Calculated properties

| crystal | system | functional | shortest Fe-Fe bond length in the cluster [angstrom] | shortest adsorbate–W(surface) distance [angstrom] | total Bader charge of the cluster [e] | μ<sub>spin</sub>(cluster), Hirshfeld [μ_B] | adhesion energy relative to the free cluster frozen in its supported geometry (positive = bound) [eV] |
|---|---|---|---|---|---|---|---|
| cluster of 2 Fe atoms on W(110) | energetically best arrangement flat on the substrate | r²SCAN+rVV10 | 2.62 | 2.42 | -0.04 | 6.0 | 7.67 |